Within HISS, the self-trapped-hole peroxide state (q = +2) in low-density amorphous InGaZnO4 (ρ = 5.53 g/cm³) (on atoms within a few Å of an O site at the VBM, initially bonded to Zn (1.89 Å), Zn (1.91 Å) and In (2.13 Å)) (remark: a learned potential made the glass; not checked against measurements, and a related check on crystals missed; one site in one model) is found to have a transition level below conduction band (+2/0) of 2.23 eV and a transition level above valence band (+2/0) of 1.06 eV. an interstitial O2 molecule in amorphous In-Ga-Zn oxide (In:Ga:Zn = 5:1:6) (at a site beside a void where it rests at charge 0 as a triplet O2 molecule, with O bonded to Zn at 2.27 Å, and O bonded to no metal) was studied in HSE (remark: a learned potential made the glass; not checked against measurements, and a related check on crystals missed; one site in one model), where its transition level below conduction band (0/-2) equals 0.54 eV, its transition level below conduction band (0/-1) equals 0.69 eV and its transition level below conduction band (-1/-2) equals 0.39 eV. N_O in amorphous In-Ga-Zn-O (In:Ga:Zn = 2:1:3) (at an O site originally bonded to Ga at 1.86 Å, Zn at 1.95 Å, Ga at 1.95 Å) was studied in HISS (remark: a learned potential made the glass; not checked against measurements, and a related check on crystals missed; one site in one model), where its transition level below conduction band (+1/-1) equals 1.05 eV and its transition level above valence band (+1/-1) equals 2.07 eV. Within HSE06 (relaxed in HSE06), a single O2 molecule in an interstitial position in amorphous 3:1 In-Ga oxide (at a site beside a void where it rests at charge 0 as a triplet O2 molecule, with O bonded to In at 2.64 Å, and O bonded to In at 2.51 Å, In at 2.51 Å) (remark: a learned potential made the glass; not checked against measurements, and a related check on crystals missed; one site in one model; includes a lasting rearrangement of the glass) is found to have a transition level below conduction band (0/-1) of 1.28 eV.